Computed values

Within r2SCAN+SOC, a neutral Si monovacancy (4-fold site) in Ir1 Pt1 Si2 Y1 [P4/nmm] (40-atom cell) is found to have a density of electronic states g(E) within roughly 0.4 eV on either side of the Fermi level of 0.340 states/eV per atom. Neutral Ir on the Cu site in Al4 Cu2 Ir1 Ni1 [Cmm2] (32-atom cell, from the pure elements) was studied in AM05 (remark: doubtful: it includes the strain energy of another functional's geometry), where its E$_{form}$ equals -1.29 eV. The (110) surface plane of Ru4 Ta1 Ti3 [P4/mmm] (6.5 Å film) was studied in HSE (remark: doubtful: it includes the strain energy of another functional's geometry), where its surface energy σ equals 2.86 J m⁻². Within GGA-PBEsol, Co1 Ni1 [P-6m2] is found to have a lattice parameter a of 2.451 angstrom, a lattice constant c of 3.991 angstrom, a density ρ of 9.407 g/cm3, an average distance from each atom to its closest neighbor of 2.446 angstrom and a shortest nearest-neighbor distance of 2.446 angstrom. MgScAu2Si2 [P-6m2] was studied in LDA, where its density of electronic states g(E) within roughly 0.4 eV on either side of the Fermi level equals 0.314 states/eV per atom. Within DD-RSH-CAM, In4 S1 Se3 [R3m] is found to have a calculated largest spacing between adjacent energy levels near the Fermi level of 1.481 eV and a calculated energy gap between occupied and unoccupied states of 1.481 eV. Within BEEF-vdW, the (0001) surface plane of Cu3 Mg1 Ni2 [R-3m] (18.8 Å film) (remark: doubtful) is found to have a density of electronic states g(E) within roughly 0.2 eV on either side of the Fermi level of 0.684 states/eV per atom. The (100) surface of Sr2CuO2ClBr [I4mm] (7.9 Å film) was studied in HSE (remark: doubtful: it includes the strain energy of another functional's geometry), where its surface energy σ equals 0.73 J m⁻². Neutral Mg on the Ga site (site 1 of 2) in Ga2 Mg1 Se2 Te2 [P1] (35-atom cell, from the pure elements) was studied in GGA-PBEsol, where its E$_{form}$ equals -0.10 eV. Substitutional Co on the Cu site in orthorhombic Cu$_2$GeSe$_3$ (10% Co) was studied in r²SCAN, where its lattice parameter a equals 4.027 angstrom, its lattice parameter b equals 11.72 angstrom, its lattice constant c equals 5.504 angstrom, its ⟨d$_{NN}$⟩ (dopant site, 4-fold coordination) equals 2.387 angstrom and its volumetric strain based on volume per atom equals 0.364 %. Mo1 N2 Zn1 [P6$_3$/mmc] was studied in GGA-PBEsol, where its lowest Γ-point phonon frequency excluding acoustic modes (imaginary reported as negative) equals 67.28 cm⁻¹. Within r2SCAN+D3(BJ)+SOC, the (11-20) surface plane of Ge1 Nb1 Ru1 [P-6m2] (6.4 Å film) is found to have a density of electronic states g(E) within roughly 0.2 eV on either side of the Fermi level of 0.888 states/eV per atom. Zr5TiGa2C2 [Amm2] was studied in r²SCAN, where its formation enthalpy equals -0.79 eV atom⁻¹. Within HSE, Ir7 Ni2 Y3 [C2/m] is found to have a density of electronic states g(E) within roughly 0.4 eV on either side of the Fermi level of 0.585 states/eV per atom. Substitutional Si on the Ga site in Al1 Cu1 Ga4 Te8 [P-42m] (1 in 8) was studied in r²SCAN, where its lattice parameter a equals 5.990 angstrom, its lattice constant c equals 11.93 angstrom, its ⟨d$_{NN}$⟩ (dopant site, 4-fold coordination) equals 2.602 angstrom and its volumetric strain based on volume per atom equals 0.218 %. Within GW (G₀W₀@r2SCAN), Bi2 Cl2 Mg1 Mn1 S4 [C2/m] (remark: not the ground state) is found to have a calculated largest spacing between adjacent energy levels near the Fermi level of 2.331 eV and a calculated energy gap between occupied and unoccupied states of 2.331 eV. Within MACE-MPA-0 (machine-learned potential), ErScP2O8 [I-4m2] is found to have a mean atomic volume of 11.5 A^3/atom. Substitutional W on the Ta site in Ta$_2$GaC MAX phase (1 in 16) was studied in HSE, where its ΔE$_{sub}$ equals 1.40 eV. Within GGA-PBEsol, Ti8Al5Ga [Immm] is found to have a polycrystalline longitudinal elastic wave velocity v$_l$ of 7.606 km s⁻¹, a shear sound speed (polycrystalline) of 4.727 km s⁻¹ and an elastic Debye temperature θ$_D$ of 618.7 K. Within HSE, Ta substituting for Al in ScAlO3 perovskite [Pnma] (1 in 8) is found to have a ΔE$_{sub}$ of 4.37 eV. The (001) surface plane of Ge2 Y1 Zn2 [Cmcm] (7.9 Å film) was studied in r²SCAN, where its work function Φ equals 4.02 eV. Substitutional Se on the Ag site in orthorhombic AgCNS [Pnnm] (1 in 8) was studied in AM05, where its total spin moment m$_s$ of the cell equals 0.967 μ_B and its largest on-site spin moment equals 0.363 μ_B. Ba2 In2 O5 [C2/m] was studied in MACE-MPA-0+D3(BJ) (machine-learned potential), where its lowest Γ-point phonon frequency excluding acoustic modes (imaginary reported as negative) equals 81.94 cm⁻¹. AgBi3Te4 [I4/mmm] was studied in OFR2 (remark: doubtful: it includes the strain energy of another functional's geometry), where its formation enthalpy equals -0.09 eV atom⁻¹. The (110) surface of La4Pd2Sn5 [C2/m] (12.9 Å film) was studied in HSE, where its density of electronic states g(E) within roughly 0.2 eV on either side of the Fermi level equals 0.475 states/eV per atom. Within HSE, Au substituting for Ag in Ag2HgSnSe2Te2 [C2] (1 in 8) (remark: doubtful: it includes the strain energy of another functional's geometry) is found to have a ΔE$_{sub}$ of 0.47 eV. The (100) surface plane of Cu2 La1 P2 [I4/mmm] (3.9 Å film) was studied in LDA, where its density of electronic states g(E) within roughly 0.2 eV on either side of the Fermi level equals 0.457 states/eV per atom. The (100) surface plane of La2 S1 Te2 [Cmc2$_1$] (9.0 Å film) was studied in r²SCAN, where its calculated VBM–CBM gap equals 1.55 eV. Al1 In1 Se2 [C2/m] was studied in GGA-PBEsol, where its formation enthalpy equals -0.60 eV atom⁻¹. Within GGA-PBEsol, Ba2HfZr2O8 [C2/m] is found to have a Voigt–Reuss–Hill shear modulus of 41.46 GPa, a VRH Young's modulus of 110.5 GPa, a formation energy referenced to the C2/m phases of Ba$_2$Hf$_3$O$_8$ and Ba$_2$Zr$_3$O$_8$ of -3.662 meV/atom, a Poisson's ratio from the Hill-averaged bulk and shear moduli of 0.333, a polycrystalline longitudinal elastic wave velocity v$_l$ of 5.246 km s⁻¹ and a shear sound speed (polycrystalline) of 2.623 km s⁻¹. Within HSEsol, the (100) surface plane of Co2 Sn1 Zr2 [P4/mbm] (10.6 Å film) is found to have a work function Φ of 3.33 eV. Within r²SCAN, a neutral O monovacancy (site 4 of 6) in a sheet of Bi1 H1 O6 Se2 (30-atom cell) (remark: doubtful) is found to have an electron affinity (EA) of 2.43 eV.